Calculated properties

* CaO2 in C2/c: r²SCAN square root of the per-axis mean-square displacement (MSD) of Ca at 0 K 0.046 Å, square root of the per-axis mean-square displacement (MSD) of O at 0 K 0.060 Å
* orthorhombic AgF$_3$Ni in Pnma: r²SCAN+U square root of the per-axis mean-square displacement (MSD) of Ag at 0 K 0.047 Å, square root of the per-axis mean-square displacement (MSD) of Ni at 0 K 0.040 Å, square root of the per-axis mean-square displacement (MSD) of F at 0 K 0.066 Å
* rhombohedral Ag$_3$LaS$_3$ in R-3: r²SCAN square root of the per-axis mean-square displacement (MSD) of Ag at 0 K 0.053 Å, square root of the per-axis mean-square displacement (MSD) of La at 0 K 0.037 Å, square root of the per-axis mean-square displacement (MSD) of S at 0 K 0.054 Å
* rhombohedral Ge$_3$S$_{12}$Sm$_4$ in R3c: r²SCAN square root of the per-axis mean-square displacement (MSD) of Sm at 0 K 0.040 Å, square root of the per-axis mean-square displacement (MSD) of Ge at 0 K 0.041 Å, square root of the per-axis mean-square displacement (MSD) of S at 0 K 0.054 Å
* monoclinic Al$_4$O$_{15}$Sr$_6$Y$_2$ in C2: r²SCAN square root of the per-axis mean-square displacement (MSD) of Sr at 0 K 0.043 Å, square root of the per-axis mean-square displacement (MSD) of Y at 0 K 0.034 Å, square root of the per-axis mean-square displacement (MSD) of Al at 0 K 0.042 Å, square root of the per-axis mean-square displacement (MSD) of O at 0 K 0.063 Å
* monoclinic NbSe$_3$ in P2$_1$/m: r²SCAN+rVV10 square root of the per-axis mean-square displacement (MSD) of Nb at 0 K 0.035 Å, square root of the per-axis mean-square displacement (MSD) of Se at 0 K 0.040 Å
* tetragonal As$_2$CuGa$_3$Se$_2$ in P-4m2: r²SCAN square root of the per-axis mean-square displacement (MSD) of Cu at 0 K 0.053 Å, square root of the per-axis mean-square displacement (MSD) of Ga at 0 K 0.043 Å, square root of the per-axis mean-square displacement (MSD) of As at 0 K 0.040 Å, square root of the per-axis mean-square displacement (MSD) of Se at 0 K 0.041 Å
* trigonal S$_2$SeSr$_3$ in P-3m1: r²SCAN+rVV10 square root of the per-axis mean-square displacement (MSD) of Sr at 0 K 0.042 Å, square root of the per-axis mean-square displacement (MSD) of Se at 0 K 0.043 Å, square root of the per-axis mean-square displacement (MSD) of S at 0 K 0.054 Å